DFT results

Q: What does ωB97X-D3(BJ) give for gaseous SiPhCl3⁻ (doublet, anion of: trichloro(phenyl)silane)?
A: The stockholder (Hirshfeld) charge on Si is 0.18 e, the Hirshfeld charge on the phenyl ligand is -0.31 e, the minimum Hirshfeld atomic charge q(Cl) is -0.33 e, the highest Hirshfeld charge on any Cl atom is -0.22 e, the Hirshfeld N_α − N_β for the Si atom is 0.55 and the Hirshfeld spin population on the phenyl ligand is 0.05.